DFT results

At the r²SCAN+rVV10 level, CaEu3Se4 in Cmmm shows a net moment of 2.6 μB/atom. At the r²SCAN+U level, KFe3O5 in R32 shows a net moment of 0.0 μB/atom.